1. orthorhombic AlB₄N₅ (space group Imm2, no. 44), at 6 GPa: HSE06+BSE real part of the complex refractive index at 589 nm with excitonic effects 2.150
2. monoclinic Ag₂BeBrI₃ (space group Cm, no. 8): HSE06+BSE real part of the complex refractive index at 589 nm with excitonic effects 2.280
3. LiHfNO (space group Pmmn): G0W0+BSE real part of the complex refractive index at 589 nm with excitonic effects 2.417
4. Mg3SSe2 (space group Immm), +2% biaxial strain in the (001) plane, other dimensions held: HSE06+BSE real part of the complex refractive index at 589 nm with excitonic effects 2.662
5. AlN (space group F-43m), +1.5% uniaxial strain along [111], other dimensions held: G0W0+BSE real part of the complex refractive index at 589 nm with excitonic effects 2.206; vs expt.: unstrained AlN (phase not stated): refractive index = 2.2 (visible light)
6. trigonal MgO₆Zn₅ (space group P-3m1, no. 164), -0.5% uniaxial strain along [0001]: HSE06+BSE real part of the complex refractive index at 589 nm with excitonic effects 2.096
7. rhombohedral magnesium hafnate (space group R-3, no. 148), on the lattice of CdHfO3: HSE06+BSE real part of the complex refractive index at 589 nm with excitonic effects 2.044
8. tetragonal B₄CO₄ (space group I-4, no. 82), at 5 GPa: HSE06+BSE real part of the complex refractive index at 589 nm with excitonic effects 1.952
9. monoclinic Cd₂O₈Zr₃ (space group C2/m, no. 12), -0.8% uniaxial strain along [001]: HSE06+BSE real part of the complex refractive index at 589 nm with excitonic effects 2.177
10. BiGaO3 (space group R3c), on the lattice of BiAlO3: HSE06+BSE real part of the complex refractive index at 589 nm with excitonic effects 2.622
11. BeSe (space group P4/nmm), +1% uniaxial strain along [100]: HSE06+BSE real part of the complex refractive index at 589 nm with excitonic effects 2.519
12. orthorhombic cadmium sulphate (space group Cmcm, no. 63): HSE06+BSE real part of the complex refractive index at 589 nm with excitonic effects 1.761